{"formula": "beta-Ga2O3", "case": "Au-for-Ga substitution (AuGa), at the 4i position with 6 O nearest neighbours at 2.00 Å on average", "xc": "r2SCAN meta-GGA", "remark": "this charge state isn't settled", "Bader charge of the Au atom (defect charge 0) [e]": 1.26}
{"formula": "diamond-cubic Ge", "sg": "Fd-3m", "case": "interstitial Au", "xc": "r2SCAN meta-GGA", "remark": "the guest may have taken a host atom's site", "Bader charge of the Au atom (defect charge -1) [e]": -0.73}
{"formula": "zincblende Ge0.5Si0.5", "case": "Au-for-Si substitution (AuSi)", "xc": "r2SCAN meta-GGA", "Bader charge of the Au atom (defect charge 0) [e]": -0.64, "Bader charge of the Au atom (defect charge -1) [e]": -0.72}
{"formula": "ferroelectric orthorhombic ZrO2", "case": "Au-for-Zr substitution (AuZr)", "xc": "r2SCAN meta-GGA", "Bader charge of the Au atom (defect charge +1) [e]": 1.68, "Bader charge of the Au atom (defect charge 0) [e]": 1.42, "Bader charge of the Au atom (defect charge -1) [e]": 1.23, "Bader charge of the Au atom (defect charge -2) [e]": 0.93, "Bader charge of the Au atom (defect charge -3) [e]": 0.46}